Calculated properties

*CH3CCHCCH2 → *CH3CCHCCH + *H on the Al/Co-terminated CoAl(110) facet was studied in rev-vdW-DF2 (remark: this method missed its lab check), where its reaction barrier measured from the adsorbed reactant equals 0.20 eV.
the surface reaction SiCl2SiCl3(a) → SiCl3(a) + SiCl2(a) over Si-terminated IrSi(011) (axes b < a < c) was studied in rev-vdW-DF2 (remark: this method missed its lab check; the barrier may be too low, as DFT didn't follow the whole path), where its reaction barrier measured from the adsorbed reactant equals 0.38 eV.
Within RPBE//rev-vdW-DF2, Mo(CH3)Br3(a) → MoBr3(a) + CH3(a) on the molybdenum (110) surface (remark: the path may rise further; only an estimate, as no saddle converged; a reactant or product has no intact minimum; further bonds break past the saddle) is found to have a reaction barrier measured from the adsorbed reactant of 0.10 eV.
Within RPBE//rev-vdW-DF2, dissociation of adsorbed Ru(cyclo[CH2CHCHCHCHCH])(C6H6) into Ru(C6H6)* and cyclo[CH2CHCHCHCHCH]* on Ru(10-11) is found to have a reaction barrier measured from the adsorbed reactant of 0.36 eV.
Within r2SCAN+rVV10//rev-vdW-DF2, the surface reaction SiClN(CH3)2(a) → N(CH3)2(a) + SiCl(a) over Si-terminated PtSi(011) (axes b < a < c) (remark: the same calculation in rev-vdW-DF2 missed its lab check) is found to have a reaction barrier measured from the adsorbed reactant of 0.72 eV.
CH2CO(a) → CH2(a) + CO(a) on the cobalt (0001) surface was studied in optB88-vdW//rev-vdW-DF2 (remark: the same calculation in rev-vdW-DF2 missed its lab check), where its reaction barrier measured from the adsorbed reactant equals 0.07 eV and its apparent activation energy relative to the gas-phase reactant equals -1.28 eV.
Within RPBE//rev-vdW-DF2, dissociation of adsorbed MoH2 into MoH* and H* on Si-terminated t-MoSi2(112) (tetragonal) (remark: the barrier may be too low, as DFT didn't follow the whole path) is found to have a reaction barrier measured from the adsorbed reactant of 0.65 eV.
Within optB88-vdW//rev-vdW-DF2, *CH3CHCH2 → *CH3CCH2 + *H on the N/Ti-terminated TiN(100) facet (remark: the same calculation in rev-vdW-DF2 missed its lab check) is found to have a reaction barrier measured from the adsorbed reactant of 1.53 eV and an apparent activation energy relative to the gas-phase reactant of 0.90 eV.